{"compound": "ZB gallium monoarsenide", "system": "substitutional S impurity at the As site adjacent to a substitutional Sn impurity at the Ga site (S_{As}–Sn_{Ga}), charge state 0, C_3v symmetry", "method": "HSE06 at r2SCAN's lattice", "remark": "the structure may be metastable in r2SCAN", "average S–Ga bond length (3 bonds of the defect S, 64-site supercell, single k-point) [Å]": 2.363}